| formula | system | theory | remark | length of the new Si-F bond in the product [Å] |
|---|---|---|---|---|
| Si(100)-(2×1), with one F on each dimer atom | etch step (*Si)2(*SiF)Si• + IF5(g) → (*Si)2(*SiF)SiF + IF4(g) (the dangling bond taking F from IF5), 1.18 nm² cell | r2SCAN+rVV10 | - | 1.60 |
| amorphous SiO2 with 1.4 free OH per nm² | etch step (*O)3Si(OH) + HF(g) + H2O(g) → (*O)3SiF + H2O(g) + H2O(g) (HF replacing OH, with H2O as the proton's relay), at the Si that starts bonded to O at 1.62, O at 1.64, O at 1.64 and O at 1.66 Å, whose 1.62 Å bond breaks, 1.45 nm² cell | r2SCAN+rVV10 | one patch of a glass that a learned potential made; one site of one small amorphous model; other bonds change too; the surface is metastable, as it has a lower form | 1.58 |